Calculated properties

At the PBEsol level, Y2Pt2Au (space group Immm) shows a bulk modulus of 126 GPa.
At the PET-OMat-S (machine-learned potential) level, CoGe2 (space group Pnnm) shows a formation energy of -0.1 eV per atom.
At the PET-OMat-S (machine-learned potential) level, GaAl6P7 (space group I-4m2) shows a shear modulus (Hill average) of 47.82 GPa, a Young's modulus (Hill average) of 119.9 GPa, an elastic constant C11 of 153.6 GPa, an elastic constant C12 of 30.71 GPa, an elastic constant C13 of 58.89 GPa and an elastic constant C33 of 124.8 GPa.
At the HSE03 level, hexagonal ZrO ([0001]–[1-100] shear strain: +5.4%) shows a density of states within about 0.2 eV of the Fermi level of 0.023 states/eV per atom, an energy relative to the unstrained cell of 16.61 meV/atom and a shear stress of 7.729 GPa.